ZnTaNbO6 [P21212]
functional: r²SCAN
shear modulus: 71 GPa
Young's modulus: 186 GPa

Zn8Se7S [F-43m]
functional: r²SCAN
shear modulus: 31 GPa
Young's modulus: 80 GPa